Calculations on interstitial F in diamond cubic Si (Fd-3m) (in its lowest form at each charge) with DD-r2SCAN yield a ΔV_rel (q = +1, E_F = E_V) of 13.5 Å^3, an Ω_rel for q = +1 with E_F at the conduction-band minimum of 10.8 Å^3, a sensitivity of the defect formation energy to biaxial tensile strain in the (001) plane, charge state +1, electron chemical potential at the VBM of -106 meV/%, a dE_f/dε for uniaxial stress ∥ [110] (ε > 0 in tension, q = +1, E_F = E_VBM, min. over orientations) of -95 meV/% and a maximum strain derivative of the defect formation energy over orientations, uniaxial tension along [110], charge state +1, Fermi level at the VBM of -4 meV/%. With HSE06 hybrid DFT, we obtain for the Al interstitial (Al_i) in GaN (in the lowest-energy configuration along its migration path) (remark: not checked against measurements) a ΔV_rel (q = +3, E_F = E_V) of 12.2 Å^3 and an Ω_rel for q = +3 with E_F at the conduction-band minimum of 30.5 Å^3. With DD-r2SCAN, we obtain for As on Ga's site in β-Ga2O3 (C2/m) (in its lowest form at each charge) (remark: not checked against measurements) a ΔV_rel (q = +2, E_F = E_V) of 1.0 Å^3, an Ω_rel for q = +2 with E_F at the conduction-band minimum of 15.3 Å^3, a sensitivity of the defect formation energy to biaxial tensile strain in the (001) plane, charge state +2, electron chemical potential at the VBM of -3 meV/% and a dE^f/dε under [100] uniaxial tension, charge state +2, E_F = E_V of -10 meV/%. Calculations on the O interstitial (O_i) in 4H-SiC (in the lowest-energy configuration along its migration path) with HSE06 hybrid DFT (remark: not checked against measurements) yield a ΔV_rel (q = -2, E_F = E_V) of 10.1 Å^3 and an Ω_rel for q = -2 with E_F at the conduction-band minimum of 9.4 Å^3.